DFT results

DD-r2SCAN gives Re on Ga's site in zinc-blende GaAs (F-43m) (net spin 1 μB at charge +1 and 0 μB at charge 0) (remark: such values missed their lab check) a lattice relaxation energy in charge state +1, starting from the relaxed structure of charge state 0 of 0.07 eV, a Huang–Rhys factor in charge state +1, starting from the geometry of charge state 0 of 3.0, an effective vibrational energy ħΩ of the charge +1 state along the +1/0 configuration coordinate of 21 meV, a lattice relaxation energy in charge state 0, starting from the relaxed structure of charge state +1 of 0.07 eV, a Huang–Rhys factor in charge state 0, starting from the geometry of charge state +1 of 3.0 and an effective vibrational energy ħΩ of the charge 0 state along the +1/0 configuration coordinate of 21 meV. HSE gives Ge on C's site in 3C-SiC (F-43m) an emission FWHM at 300 K for electron capture in charge state +1 of 0.43 eV.